Computed values

We ran r2SCAN+U+rVV10 on Mn2PdO6 (#12) and found that its critical temperature for antiferromagnetic order is 46 K, its asymptotic Curie temperature is 72 K and its slowest spin-wave velocity v_sw is 0.33 km/s.

We ran r2SCAN meta-GGA on Ca2Mn2Si2C (#12) and found that its critical temperature for antiferromagnetic order is 656 K and its maximum spin wave speed c_max is 54 km/s.

When Ti3PdZn2 (Pmmm) is calculated with r2SCAN meta-GGA, the critical temperature for antiferromagnetic order is 162 K, the maximum spin wave speed c_max is 12 km/s and the slowest spin-wave velocity v_sw is 7.0 km/s.

We ran r2SCAN+U on stibivanite (VSb2O5) (#15) and found that its critical temperature for antiferromagnetic order is 3.0 K.